Simulation summary

| Crystal | Symmetry | System | Method | Remark | Result | expt. |
|---|---|---|---|---|---|---|
| TlPd₂Fe₆LaSb₂₄ | P2, no. 3 | temperature: 300 | Boltzmann equation in r²SCAN | - | orientation-averaged phonon thermal conductivity at 300 K from r²SCAN Boltzmann transport calculations 2.12 W/mK; minimum principal component of κ_ph(300 K) from the BTE at the r²SCAN level 2.00 W/mK; lattice thermal conductivity anisotropy ratio κ_max/κ_min at 300 K (BTE, r2SCAN) 1.13; mean fractional phonon linewidth at T = 300 K from r²SCAN Boltzmann transport calculations 0.89 %; off-diagonal share of the lattice thermal conductivity at 300 K from r2SCAN Boltzmann transport 10.65 % | - |
| NbNaO₂ | P6₃/mmc, no. 194 | temperature: 300 | Boltzmann equation in r²SCAN | - | orientation-averaged phonon thermal conductivity at 300 K from r²SCAN Boltzmann transport calculations 30.85 W/mK; lattice thermal conductivity along the least conductive direction at 300 K (r2SCAN) 8.80 W/mK; κ_ph anisotropy (most conductive over least conductive direction) at T = 300 K in r2SCAN 4.8; mean relative phonon linewidth at 300 K (r2SCAN) 0.9 %; off-diagonal share of the lattice thermal conductivity at 300 K from r2SCAN Boltzmann transport 0.38 % | - |
| Cu6As4S9 | P21 | temperature: 300 | Boltzmann equation in r²SCAN+rVV10 | - | orientation-averaged phonon thermal conductivity at 300 K from r²SCAN Boltzmann transport calculations 3.04 W/mK; minimum principal component of κ_ph(300 K) from the BTE at the r²SCAN level 2.80 W/mK; lattice thermal conductivity anisotropy ratio κ_max/κ_min at 300 K (BTE, r2SCAN) 1.14; average frequency-normalised phonon broadening at 300 K from r2SCAN including dispersion interactions 2.8 %; wave-like tunneling fraction of the lattice thermal conductivity at 300 K from r2SCAN with van der Waals corrections 9.00 % | - |
| Al₂CO | I4̄2d, no. 122 | temperature: 300, grain: 20 | Boltzmann equation in r²SCAN+rVV10 | - | orientation-averaged phonon thermal conductivity at 300 K from r²SCAN Boltzmann transport calculations 45.62 W/mK; minimum principal component of κ_ph(300 K) from the BTE at the r²SCAN level 42.93 W/mK; lattice thermal conductivity anisotropy ratio κ_max/κ_min at 300 K (BTE, r2SCAN) 1.19; mean fractional phonon linewidth at T = 300 K from r²SCAN Boltzmann transport calculations 0.60 %; off-diagonal share of the lattice thermal conductivity at 300 K from r2SCAN Boltzmann transport 1.64 %; direction-averaged lattice thermal conductivity κ_L for 20 nm grains at 300 K from dispersion-corrected r2SCAN 15.3 W/mK | - |
| rhombohedral YOF | R3̄m, no. 166 | temperature: 300, grain: 20 | Boltzmann equation in r²SCAN | - | orientation-averaged phonon thermal conductivity at 300 K from r²SCAN Boltzmann transport calculations 7.60 W/mK; minimum principal component of κ_ph(300 K) from the BTE at the r²SCAN level 5.86 W/mK; lattice thermal conductivity anisotropy ratio κ_max/κ_min at 300 K (BTE, r2SCAN) 1.45; mean fractional phonon linewidth at T = 300 K from r²SCAN Boltzmann transport calculations 2.60 %; off-diagonal share of the lattice thermal conductivity at 300 K from r2SCAN Boltzmann transport 5.00 %; mean phonon thermal conductivity κ_ph at 300 K and 20 nm grain size calculated with the r2SCAN functional 3.9 W/mK | - |
| In₂B₃Se₃ | P1̄, no. 2 | temperature: 300 | Boltzmann equation in r²SCAN | - | orientation-averaged phonon thermal conductivity at 300 K from r²SCAN Boltzmann transport calculations 0.76 W/mK; mean relative phonon linewidth at 300 K (r2SCAN) 2.3 %; relative coherence contribution to the lattice thermal conductivity at 300 K (r2SCAN) 16 % | - |
| Zr₂PbCaO₆ | Pmc2₁, no. 26 | temperature: 300 | Boltzmann equation in r²SCAN | - | orientation-averaged phonon thermal conductivity at 300 K from r²SCAN Boltzmann transport calculations 1.40 W/mK; minimum principal component of κ_ph(300 K) from the BTE at the r²SCAN level 1.22 W/mK; lattice thermal conductivity anisotropy ratio κ_max/κ_min at 300 K (BTE, r2SCAN) 1.25; mean relative phonon linewidth at 300 K (r2SCAN) 6.7 %; relative coherence contribution to the lattice thermal conductivity at 300 K (r2SCAN) 47 % | - |
| TlCu2TaTe4 | C2 | temperature: 300 | Boltzmann equation in r²SCAN+rVV10 | - | orientation-averaged phonon thermal conductivity at 300 K from r²SCAN Boltzmann transport calculations 0.28 W/mK; minimum principal component of κ_ph(300 K) from the BTE at the r²SCAN level 0.16 W/mK; lattice thermal conductivity anisotropy ratio κ_max/κ_min at 300 K (BTE, r2SCAN) 2.44; mean fractional phonon linewidth at T = 300 K from r²SCAN Boltzmann transport calculations 4.67 %; off-diagonal share of the lattice thermal conductivity at 300 K from r2SCAN Boltzmann transport 29.70 % | - |
| Co₂MgO₄ | Fd3̄m, no. 227 | temperature: 300 | Boltzmann equation in r²SCAN | - | orientation-averaged phonon thermal conductivity at 300 K from r²SCAN Boltzmann transport calculations 64.18 W/mK; minimum principal component of κ_ph(300 K) from the BTE at the r²SCAN level 64.18 W/mK; lattice thermal conductivity anisotropy ratio κ_max/κ_min at 300 K (BTE, r2SCAN) 1.00; mean fractional phonon linewidth at T = 300 K from r²SCAN Boltzmann transport calculations 0.39 %; off-diagonal share of the lattice thermal conductivity at 300 K from r2SCAN Boltzmann transport 1.68 % | - |
| BeZnSe₂ | P4̄m2, no. 115 | temperature: 300 | Boltzmann equation in r²SCAN | - | orientation-averaged phonon thermal conductivity at 300 K from r²SCAN Boltzmann transport calculations 22.36 W/mK; lattice thermal conductivity along the least conductive direction at 300 K (r2SCAN) 18.1 W/mK; lattice thermal conductivity anisotropy ratio κ_max/κ_min at 300 K (BTE, r2SCAN) 1.35; mean fractional phonon linewidth at T = 300 K from r²SCAN Boltzmann transport calculations 0.58 %; off-diagonal share of the lattice thermal conductivity at 300 K from r2SCAN Boltzmann transport 0.23 % | - |
| MgAs₂O₆ | P3̄1m, no. 162 | temperature: 300, grain: 20 | Boltzmann equation in r²SCAN | - | orientation-averaged phonon thermal conductivity at 300 K from r²SCAN Boltzmann transport calculations 19.66 W/mK; minimum principal component of κ_ph(300 K) from the BTE at the r²SCAN level 9.31 W/mK; lattice thermal conductivity anisotropy ratio κ_max/κ_min at 300 K (BTE, r2SCAN) 2.67; mean fractional phonon linewidth at T = 300 K from r²SCAN Boltzmann transport calculations 0.89 %; off-diagonal share of the lattice thermal conductivity at 300 K from r2SCAN Boltzmann transport 1.45 %; mean phonon thermal conductivity κ_ph at 300 K and 20 nm grain size calculated with the r2SCAN functional 7 W/mK | - |
| V₃Cu₂AgSr₂O₁₂ | I4₁/a, no. 88 | temperature: 300 | Boltzmann equation in r²SCAN | without scattering by spins | orientation-averaged phonon thermal conductivity at 300 K from r²SCAN Boltzmann transport calculations 1.16 W/mK; minimum principal component of κ_ph(300 K) from the BTE at the r²SCAN level 1.00 W/mK; lattice thermal conductivity anisotropy ratio κ_max/κ_min at 300 K (BTE, r2SCAN) 1.24 | - |
| SnHfO₄ | Cmmm, no. 65 | temperature: 300, grain: 20 | Boltzmann equation in r²SCAN | - | orientation-averaged phonon thermal conductivity at 300 K from r²SCAN Boltzmann transport calculations 32.90 W/mK; minimum principal component of κ_ph(300 K) from the BTE at the r²SCAN level 25.27 W/mK; lattice thermal conductivity anisotropy ratio κ_max/κ_min at 300 K (BTE, r2SCAN) 1.84; mean fractional phonon linewidth at T = 300 K from r²SCAN Boltzmann transport calculations 1.04 %; off-diagonal share of the lattice thermal conductivity at 300 K from r2SCAN Boltzmann transport 0.95 %; mean phonon thermal conductivity κ_ph at 300 K and 20 nm grain size calculated with the r2SCAN functional 9.6 W/mK | - |
| WCaN₂ | P6₃/mmc, no. 194 | temperature: 300 | Boltzmann equation in r²SCAN | - | orientation-averaged phonon thermal conductivity at 300 K from r²SCAN Boltzmann transport calculations 65.71 W/mK; minimum principal component of κ_ph(300 K) from the BTE at the r²SCAN level 24.54 W/mK; lattice thermal conductivity anisotropy ratio κ_max/κ_min at 300 K (BTE, r2SCAN) 3.52; mean fractional phonon linewidth at T = 300 K from r²SCAN Boltzmann transport calculations 0.30 %; off-diagonal share of the lattice thermal conductivity at 300 K from r2SCAN Boltzmann transport 0.08 % | - |
| sulvanite-type VCu₃Te₄ | P4̄3m, no. 215 | temperature: 300 | Boltzmann equation in r²SCAN | - | orientation-averaged phonon thermal conductivity at 300 K from r²SCAN Boltzmann transport calculations 6.39 W/mK; minimum principal component of κ_ph(300 K) from the BTE at the r²SCAN level 6.39 W/mK; lattice thermal conductivity anisotropy ratio κ_max/κ_min at 300 K (BTE, r2SCAN) 1.00; mean fractional phonon linewidth at T = 300 K from r²SCAN Boltzmann transport calculations 0.82 %; off-diagonal share of the lattice thermal conductivity at 300 K from r2SCAN Boltzmann transport 0.79 % | - |
| ordered ZnSe₀.₅S₀.₅ | P4̄m2, no. 115 | temperature: 300 | Boltzmann equation in r²SCAN | - | orientation-averaged phonon thermal conductivity at 300 K from r²SCAN Boltzmann transport calculations 18.37 W/mK; lattice thermal conductivity along the least conductive direction at 300 K (r2SCAN) 17.0 W/mK; lattice thermal conductivity anisotropy ratio κ_max/κ_min at 300 K (BTE, r2SCAN) 1.12; mean fractional phonon linewidth at T = 300 K from r²SCAN Boltzmann transport calculations 1.36 %; off-diagonal share of the lattice thermal conductivity at 300 K from r2SCAN Boltzmann transport 0.40 % | - |
| ScTiB₂O₆ | P2/c, no. 13 | temperature: 300, grain: 20 | Boltzmann equation in r²SCAN | without scattering by spins | orientation-averaged phonon thermal conductivity at 300 K from r²SCAN Boltzmann transport calculations 12.94 W/mK; minimum principal component of κ_ph(300 K) from the BTE at the r²SCAN level 12.28 W/mK; lattice thermal conductivity anisotropy ratio κ_max/κ_min at 300 K (BTE, r2SCAN) 1.13; mean phonon thermal conductivity κ_ph at 300 K and 20 nm grain size calculated with the r2SCAN functional 6.1 W/mK | - |
| bixbyite Lu₂O₃ | - | temperature: 300 | Boltzmann equation in r²SCAN | - | orientation-averaged phonon thermal conductivity at 300 K from r²SCAN Boltzmann transport calculations 13.79 W/mK; lattice thermal conductivity along the least conductive direction at 300 K (r2SCAN) 13.8 W/mK; lattice thermal conductivity anisotropy ratio κ_max/κ_min at 300 K (BTE, r2SCAN) 1.00; mean fractional phonon linewidth at T = 300 K from r²SCAN Boltzmann transport calculations 1.30 %; off-diagonal share of the lattice thermal conductivity at 300 K from r2SCAN Boltzmann transport 8.00 % | thermal conductivity = 12.6 W/(m K) (single crystal, undoped) |
| LuPaO4 | R-3m | temperature: 300 | Boltzmann equation in r²SCAN | - | orientation-averaged phonon thermal conductivity at 300 K from r²SCAN Boltzmann transport calculations 7.20 W/mK; minimum principal component of κ_ph(300 K) from the BTE at the r²SCAN level 6.89 W/mK; lattice thermal conductivity anisotropy ratio κ_max/κ_min at 300 K (BTE, r2SCAN) 1.07; mean fractional phonon linewidth at T = 300 K from r²SCAN Boltzmann transport calculations 3.12 %; off-diagonal share of the lattice thermal conductivity at 300 K from r2SCAN Boltzmann transport 7.52 % | - |
| HgAg₂SiTe₄ | Pc, no. 7 | temperature: 300 | Boltzmann equation in r²SCAN | - | orientation-averaged phonon thermal conductivity at 300 K from r²SCAN Boltzmann transport calculations 0.46 W/mK; minimum principal component of κ_ph(300 K) from the BTE at the r²SCAN level 0.44 W/mK; lattice thermal conductivity anisotropy ratio κ_max/κ_min at 300 K (BTE, r2SCAN) 1.07; mean fractional phonon linewidth at T = 300 K from r²SCAN Boltzmann transport calculations 7.35 %; off-diagonal share of the lattice thermal conductivity at 300 K from r2SCAN Boltzmann transport 22.01 % | - |
| SnGeSeS | Pmc2₁, no. 26 | temperature: 300 | Boltzmann equation in r²SCAN+rVV10 | - | orientation-averaged phonon thermal conductivity at 300 K from r²SCAN Boltzmann transport calculations 2.17 W/mK; minimum principal component of κ_ph(300 K) from the BTE at the r²SCAN level 1.12 W/mK; lattice thermal conductivity anisotropy ratio κ_max/κ_min at 300 K (BTE, r2SCAN) 3.57; mean fractional phonon linewidth at T = 300 K from r²SCAN Boltzmann transport calculations 2.11 %; off-diagonal share of the lattice thermal conductivity at 300 K from r2SCAN Boltzmann transport 2.91 % | - |
| ZrSrN₂ | R3̄m, no. 166 | temperature: 300 | Boltzmann equation in r²SCAN | - | orientation-averaged phonon thermal conductivity at 300 K from r²SCAN Boltzmann transport calculations 4.46 W/mK; minimum principal component of κ_ph(300 K) from the BTE at the r²SCAN level 3.66 W/mK; lattice thermal conductivity anisotropy ratio κ_max/κ_min at 300 K (BTE, r2SCAN) 1.33; mean fractional phonon linewidth at T = 300 K from r²SCAN Boltzmann transport calculations 6.77 %; off-diagonal share of the lattice thermal conductivity at 300 K from r2SCAN Boltzmann transport 8.72 % | - |
| HgS | Pnma, no. 62 | temperature: 300 | Boltzmann equation in r²SCAN+rVV10 | - | orientation-averaged phonon thermal conductivity at 300 K from r²SCAN Boltzmann transport calculations 1.39 W/mK; minimum principal component of κ_ph(300 K) from the BTE at the r²SCAN level 0.73 W/mK; lattice thermal conductivity anisotropy ratio κ_max/κ_min at 300 K (BTE, r2SCAN) 3.44; mean fractional phonon linewidth at T = 300 K from r²SCAN Boltzmann transport calculations 5.48 %; off-diagonal share of the lattice thermal conductivity at 300 K from r2SCAN Boltzmann transport 7.96 % | - |
| SnZrTe₃ | Fddd, no. 70 | temperature: 300 | Boltzmann equation in r²SCAN | - | orientation-averaged phonon thermal conductivity at 300 K from r²SCAN Boltzmann transport calculations 1.03 W/mK; minimum principal component of κ_ph(300 K) from the BTE at the r²SCAN level 0.71 W/mK; lattice thermal conductivity anisotropy ratio κ_max/κ_min at 300 K (BTE, r2SCAN) 2.08; mean fractional phonon linewidth at T = 300 K from r²SCAN Boltzmann transport calculations 3.22 %; off-diagonal share of the lattice thermal conductivity at 300 K from r2SCAN Boltzmann transport 14.84 % | - |
| ordered Mg₀.₃₇₅Cd₀.₆₂₅Sb | P1, no. 1 | temperature: 300 | Boltzmann equation in r²SCAN+rVV10 | - | orientation-averaged phonon thermal conductivity at 300 K from r²SCAN Boltzmann transport calculations 1.36 W/mK; minimum principal component of κ_ph(300 K) from the BTE at the r²SCAN level 1.22 W/mK; lattice thermal conductivity anisotropy ratio κ_max/κ_min at 300 K (BTE, r2SCAN) 1.25; mean fractional phonon linewidth at T = 300 K from r²SCAN Boltzmann transport calculations 3.70 %; off-diagonal share of the lattice thermal conductivity at 300 K from r2SCAN Boltzmann transport 10.00 % | - |
| WSeS | P6̄m2, no. 187 | temperature: 300 | Boltzmann equation in r²SCAN+rVV10 | - | orientation-averaged phonon thermal conductivity at 300 K from r²SCAN Boltzmann transport calculations 72.93 W/mK; minimum principal component of κ_ph(300 K) from the BTE at the r²SCAN level 1.57 W/mK; r2SCAN+rVV10 anisotropy ratio (max/min) of the lattice thermal conductivity at 300 K 69.1; average frequency-normalised phonon broadening at 300 K from r2SCAN including dispersion interactions 0.2 %; off-diagonal share of the lattice thermal conductivity at 300 K from r2SCAN Boltzmann transport 0.02 % | - |
| BeScCF | R3̄m, no. 166 | temperature: 300 | Boltzmann equation in r²SCAN+rVV10 | - | orientation-averaged phonon thermal conductivity at 300 K from r²SCAN Boltzmann transport calculations 19.13 W/mK; smallest principal value of the lattice thermal conductivity tensor at 300 K from r²SCAN with van der Waals interactions 4.15 W/mK; lattice thermal conductivity anisotropy ratio κ_max/κ_min at 300 K (BTE, r2SCAN) 6.42; average frequency-normalised phonon broadening at 300 K from r2SCAN including dispersion interactions 1.0 %; off-diagonal share of the lattice thermal conductivity at 300 K from r2SCAN Boltzmann transport 1.07 % | - |
| cristobalite-type BAsO₄ | - | temperature: 300, grain: 20 | Boltzmann equation in r²SCAN | - | orientation-averaged phonon thermal conductivity at 300 K from r²SCAN Boltzmann transport calculations 42.35 W/mK; minimum principal component of κ_ph(300 K) from the BTE at the r²SCAN level 37.35 W/mK; lattice thermal conductivity anisotropy ratio κ_max/κ_min at 300 K (BTE, r2SCAN) 1.20; mean fractional phonon linewidth at T = 300 K from r²SCAN Boltzmann transport calculations 0.69 %; off-diagonal share of the lattice thermal conductivity at 300 K from r2SCAN Boltzmann transport 0.23 %; mean phonon thermal conductivity κ_ph at 300 K and 20 nm grain size calculated with the r2SCAN functional 9.9 W/mK | - |
| CuLi₂Sb | F4̄3m, no. 216 | temperature: 300 | Boltzmann equation in r²SCAN | - | orientation-averaged phonon thermal conductivity at 300 K from r²SCAN Boltzmann transport calculations 3.90 W/mK; minimum principal component of κ_ph(300 K) from the BTE at the r²SCAN level 3.90 W/mK; lattice thermal conductivity anisotropy ratio κ_max/κ_min at 300 K (BTE, r2SCAN) 1.00; mean relative phonon linewidth at 300 K (r2SCAN) 3.2 %; off-diagonal share of the lattice thermal conductivity at 300 K from r2SCAN Boltzmann transport 6.08 % | - |
| VCu₃SeS₃ | R3m, no. 160 | temperature: 300, grain: 50 | Boltzmann equation in r²SCAN+rVV10 | - | orientation-averaged phonon thermal conductivity at 300 K from r²SCAN Boltzmann transport calculations 10.74 W/mK; minimum principal component of κ_ph(300 K) from the BTE at the r²SCAN level 10.33 W/mK; lattice thermal conductivity anisotropy ratio κ_max/κ_min at 300 K (BTE, r2SCAN) 1.12; mean fractional phonon linewidth at T = 300 K from r²SCAN Boltzmann transport calculations 1.18 %; off-diagonal share of the lattice thermal conductivity at 300 K from r2SCAN Boltzmann transport 0.61 %; direction-averaged lattice thermal conductivity κ_L for 50 nm grains at 300 K from dispersion-corrected r2SCAN 3.2 W/mK | - |
| Al₄Ga₂O₉ | P3̄c1, no. 165 | temperature: 300 | Boltzmann equation in r²SCAN | - | orientation-averaged phonon thermal conductivity at 300 K from r²SCAN Boltzmann transport calculations 15.65 W/mK; lattice thermal conductivity along the least conductive direction at 300 K (r2SCAN) 14.6 W/mK; lattice thermal conductivity anisotropy ratio κ_max/κ_min at 300 K (BTE, r2SCAN) 1.22; mean fractional phonon linewidth at T = 300 K from r²SCAN Boltzmann transport calculations 1.10 %; off-diagonal share of the lattice thermal conductivity at 300 K from r2SCAN Boltzmann transport 5.00 % | - |
| MgCdS2 | P3m1 | temperature: 300 | Boltzmann equation in r²SCAN+rVV10 | - | orientation-averaged phonon thermal conductivity at 300 K from r²SCAN Boltzmann transport calculations 8.45 W/mK; smallest principal value of the lattice thermal conductivity tensor at 300 K from r²SCAN with van der Waals interactions 2.94 W/mK; r2SCAN+rVV10 anisotropy ratio (max/min) of the lattice thermal conductivity at 300 K 3.8; average frequency-normalised phonon broadening at 300 K from r2SCAN including dispersion interactions 1.0 %; off-diagonal share of the lattice thermal conductivity at 300 K from r2SCAN Boltzmann transport 1.63 % | - |